Formula; Space group; Case; Functional; Remark; Result
Ag14AlSn intermetallic; Amm2; -; r²SCAN; -; "D_calc 9.77 g cm⁻³; decomposition energy (negative if stable) 35 meV atom⁻¹; E_coh 2.92 eV atom⁻¹; N(EF) 0.24 per eV per atom"
BeHfN2 (beryllium hafnium nitride); Cm; -; r²SCAN; -; "D_calc 8.36 g cm⁻³; E_coh 6.40 eV atom⁻¹"
Nb4SiS4; Ibam; NM calculation; r²SCAN; -; "D_calc 4.55 g cm⁻³; E_coh 5.77 eV atom⁻¹; N(EF) 0.074 per eV per atom"
TlBa2IrNb2O9; R-3m; -; r²SCAN; -; volume 15 Å³/atom
3R-copper aluminum oxide; -; -; DD-RSH-CAM with spin-orbit coupling; -; computed bandgap difference (lowest direct − fundamental, DD-RSH-CAM) 0.89 eV
Li2BiSbSe4; R-3m; neutral antimony vacancy; r²SCAN+rVV10; -; M_tot(with vacancy) − M_tot(pristine) 0.00 μ_B
Hf4Os5Si (hafnium osmium silicide); P4/mmm; -; a learned potential, on a structure that the potential relaxed and DFT didn't; -; "volume of the MLFF-optimized structure without DFT optimization 16.16 Å³/atom; MLIP formation energy (MLIP-relaxed structure, no DFT relaxation) -0.588 eV atom⁻¹; MLIP energy above competing phases (MLIP-relaxed structure, no DFT relaxation) 105 meV atom⁻¹"
Tl2CdGeTe4; I-42m; -; HSE; -; "computed Eg (direct) 0.77 eV; bandgap calculated with spin–orbit coupling (SOC) 0.60 eV"
Pt2ThO6 (platinum thorium oxide); P-31m; (2-1-12) surface plane; r²SCAN; -; surface energy γ 1.6 J m⁻²
BaAgCuTe2 (barium silver copper telluride); P4/nmm; hydrogen interstitial; the study of a defect (r²SCAN, against HSE06's band edges); -; defect formation energy at mid-gap under the most favorable growth conditions 1.75 eV
HfInB (hafnium indium boride); P-6m2; -; r²SCAN+rVV10; -; volume 16 Å³/atom
FeIn2CrO6 (iron indium chromium oxide); Ibca; -; HSE; -; "computed Eg (direct) 3.18 eV; D_calc 6.24 g cm⁻³; decomposition energy (negative if stable) 53 meV atom⁻¹"
Cs2InAlO4; C2221; -; HSE; -; volume 19 Å³/atom
LiZn5V5O17(SO4); P1; -; r²SCANh; -; net magnetization 0.0 μB per atom
Al4SiC4; P63mc; -; HSE; -; enthalpy of formation -0.1 eV atom⁻¹
CaMg2Pd9 intermetallic; R-3; -; r²SCAN; -; enthalpy of formation -0.4 eV atom⁻¹
Ba2CdAs2; Cmc21; -; r²SCAN; -; bulk modulus K 38 GPa
PbIr2S4 (lead iridium sulfide); Fd-3m; -; HSE; -; "computed Eg (direct) 1.04 eV; bandgap calculated with spin–orbit coupling (SOC) 0.74 eV"
Ba2Nb4O7; I4/mmm; -; r²SCAN; -; enthalpy of formation -2.3 eV atom⁻¹
Zn3BN3; R3c; -; r²SCAN; -; computed Eg (direct) 1.85 eV
Ti5TaC6 (titanium tantalum carbide); C2/m; -; r²SCAN; -; net magnetization 0.0 μB per atom
TlLa3O6 (thallium lanthanum oxide); R-3; -; r²SCAN; -; computed E_gap 2.7 eV
Mg8Ni5O16 (magnesium nickel oxide); Pmmm; (001) surface plane; r²SCAN; may be polar; surface energy γ 1.4 J m⁻²
K2Pd intermetallic; Fm-3m; -; r²SCAN+rVV10; -; net magnetization 0.0 μB per atom